Simulation summary

1. Bi3Au2La5Sb2 (#160): r2SCAN+D4 cell volume per atom 32.0 Å³/atom